near-interface trivalent silicon (two Si back bonds, one O back bond), Al2O3 on Si(001), 0.6 Å into the Si from interface 1, the upper (001) face of Si against Al2O3, total charge 0, reaction: Si• + H2O → Si-OH + H by DFT (r2SCAN) (remark: one path at one site in one model; the released atom ends up bonded, not free; an end point may not be fully relaxed; more than one step, with one saddle converged; the path dips below its start; only H's modes are counted; not checked against measurements) → forward-barrier shift from zero-point motion with hydrogen -0.223 eV, ZPE correction to the forward barrier (D) -0.158 eV, ΔZPE of the reverse barrier with hydrogen -0.087 eV, change in reverse barrier height due to zero-point energy, D case -0.061 eV, ZPE(final state) − ZPE(initial state), H isotope -0.137 eV, change in reaction energy due to zero-point energy, deuterated -0.097 eV
amorphous In-Ga-Zn oxide (In:Ga:Zn = 10:1:1), O atom (bonded to 3 In and 1 Zn; to 3 In without the defect; 2.09 Å from the defect) at an O vacancy holding two H (charge 0; as two H on metals; the missing O was bonded to 3 In and 1 Zn; nearest metals In at 2.1 Å, In at 2.2 Å, Zn at 2.3 Å, In at 3.1 Å and In at 3.2 Å) by DFT (r2SCAN) (remark: such values missed their lab check; a learned potential made the glass) → ¹⁷O quadrupolar coupling constant C_Q 2.12 MHz, ηQ 0.77